Computed values

crystal  system  functional  remark  result
Co(Me-amd)2/O₂ thermal ALD of Co on Co(0001)  doses: 10 Pa for 2 s then 100 Pa for 10 s, with 5 s purges, Me-amd: N,N'-dimethylacetamidinate  a mean-field microkinetic model on rev-vdW-DF2 (worse than guessing on published processes)  this model missed its lab check; the growth of metal is probably false, as such processes give oxides; may miss an oxide, with no Hubbard U; the model has no sink for the precursor's carbon, so any that stays limits growth; saturation is unsure, as dense layers rebuild the surface; no growth of Co, with solid Co3O4 favoured; that may be false, as this functional puts deposition too far uphill  net Co gain per ALD cycle at a substrate temperature of 100 °C 0.00 atoms/nm²; net Co gain per ALD cycle at a substrate temperature of 200 °C 0.00 atoms/nm²
AB-type thermal ALD process for CoSi₂ on Si-terminated CoSi₂(111) (A = Co(iPr-amd)2, B = SiH₂Cl₂)  doses: 10 Pa for 2 s then 100 Pa for 10 s, with 5 s purges, iPr-amd: N,N'-diisopropylacetamidinate  a mean-field microkinetic model on rev-vdW-DF2 (worse than guessing on published processes)  this model missed its lab check; growth from the precursor alone may be false; the precursor already loosens a ligand as it lands; the model has no sink for the precursor's carbon, so any that stays limits growth; some by-products' volatility is assumed; saturation is unsure, as dense layers rebuild the surface; unlimited, CVD-like growth from an endless supply of gas, with solid C favoured; not yet steady  net Co gain per ALD cycle at a substrate temperature of 300 °C 1.0 atoms/nm²
thermal ALD of CoSi on Co/Si-terminated CoSi(100) from CoCp2, then SiH2I2  doses: 10 Pa for 2 s then 100 Pa for 10 s, with 5 s purges  a mean-field microkinetic model on optB88-vdW//rev-vdW-DF2 (worse than guessing on published processes)  this model missed its lab check; growth from the precursor alone may be false; the model has no sink for the precursor's carbon, so any that stays limits growth; some by-products' volatility is assumed; no growth of CoSi, with solid SiC favoured; that may be false, as this functional puts deposition too far uphill  net Co gain per ALD cycle at a substrate temperature of 100 °C 0.00 atoms/nm²; net Si gain per ALD cycle at a substrate temperature of 100 °C 0.00 atoms/nm²